Al1 Mg1 Sc1 in Imma, No. 74 by SevenNet-0 (machine-learned potential) (remark: without LO-TO splitting) => highest zone-center phonon frequency 346 cm⁻¹
I2 S1 Sr4 Te1 in P2/m, No. 10 by r2SCAN+SOC => density of states within about 0.2 eV of the Fermi level 0.460 states/eV per atom
AgCuAl2Te4 in I-42m by mTASK (remark: doubtful) => mean electron effective mass 0.20 electron masses
Au1 N1 Rh1 Sr2 in P4/mmm, No. 123 by HSE06 hybrid DFT (remark: doubtful: it includes the strain energy of another functional's geometry) => formation energy -0.6 eV per atom